Simulation summary

PET-OMat-S (machine-learned potential) gives Ga substituting for Ge (site 2 of 2) in GeSi7 [Pm] (1 in 4) a substitution energy of 0.40 eV. PBE0@PBE gives a nanosheet of Ga6Se5S (remark: doubtful) an ionization potential of 6.81 eV. r2SCAN meta-GGA gives neutral interstitial rhenium in Re7B3 [P63mc] (40-atom cell) a density of states within about 0.4 eV of the Fermi level of 0.478 states/eV per atom. DFT (PBE) gives the (11-20) face of GaP [R-3m] (5.8 Å film) a surface energy of 0.84 J/m². Experiment gives GaP (F-43m) a surface energy of 2.6 J/m² (single crystal, (100) face, indentation bend fracture). DFT (PBE) predicts that the (11-20) face of PtSeTe [P3m1] (3.9 Å film) has an electron affinity of 4.14 eV. r2SCAN meta-GGA gives GeSb2Se4 [R-3m] (remark: doubtful) a density of states within about 0.2 eV of the Fermi level of 0.335 states/eV per atom. vdW-DF-cx predicts that substitutional zirconium on the hafnium site in VTiHf2N4 [Cmmm] (25% Zr) has a density of states within about 0.4 eV of the Fermi level of 0.433 states/eV per atom, a spin polarisation near the Fermi level of 4.35 %, a net spin moment of the cell of 1.821 μB and a largest spin moment on one atom of 1.183 μB. DFT (PBE) gives NiAl3 [Pnma] a lattice constant a of 6.595 Å, a lattice constant b of 7.410 Å and a lattice constant c of 4.822 Å. Measurements on NiAl3 (Pnma) find a = 6.61 Å (ε, oP16, on the paper's own axes). AM05 predicts that substitutional magnesium on the aluminum site in AlGaIn2N4 [Pm] (1 in 4) (remark: doubtful) has a net spin moment of the cell of 0.000 μB and a largest spin moment on one atom of 0.000 μB. B3LYP+D3(BJ)-ATM predicts that the (11-20) face of InScN2 [P3m1] (5.3 Å film) has a calculated band gap of 2.17 eV. MACE-MPA-0 (machine-learned potential) gives Mg2PCl [P-6m2] a bulk modulus of 53 GPa. GLLB-SC gives MoO3-II (remark: doubtful) a mean electron mass of 1.05 electron masses. DFT (PBE) gives the (010) face of NbTaO5 [P21/m] (3.8 Å film) (remark: doubtful: it includes the strain energy of another functional's geometry) a surface energy of 0.51 J/m². r2SCAN meta-GGA gives the (10-10) face of ReNbSi [P-62m] (11.9 Å film) a density of states within about 0.2 eV of the Fermi level of 0.449 states/eV per atom. PBE+D3(BJ) gives the (11-20) face of CaGeSi [R3m] (3.9 Å film) (remark: doubtful) an ionization potential of 3.07 eV. DFT (PBEsol) predicts that InYSi2O7 [C2] has a static permittivity of 9.2. PBEsol+D3(BJ) gives AlGaP2 [P-4m2] a volume of 19.8 Å³ per atom. DFT (PBE) predicts that KYF4 [R-3m] has a lattice constant a of 4.027 Å and a lattice constant c of 21.13 Å. DFT (PBEsol) gives NbTaC2 [P-6m2] an elastic constant C13 of 142.8 GPa, an elastic constant C33 of 760.0 GPa, an elastic constant C44 of 66.73 GPa, a Poisson's ratio (Hill average) of 0.313, a longitudinal speed of sound in a polycrystal of 6.557 km/s and a transverse speed of sound in a polycrystal of 3.423 km/s. PBE0@PBE gives the (100) face of ZrNa4CO6 [C2] (9.3 Å film) a calculated band gap of 5.07 eV. DFT (PBE) gives TaMoCo6 [Amm2] (remark: doubtful) a net moment of 0.23 μB per atom. vdW-DF-C09 predicts that the (100) face of Pb5S4Se [I4/mmm] (8.3 Å film) has an ionization potential of 4.53 eV. MACE-MPA-0+D3(BJ) (machine-learned potential) gives K2H4PN [Pm] a volume of 16.5 Å³ per atom. PBEsol+D3(BJ) gives the (100) face of SnO2 [I4/m] (16.0 Å film) a calculated band gap of 0.77 eV. Experiment gives bulk SnO2 (rutile, P42/mnm) a band gap of 3.7 eV (0 K).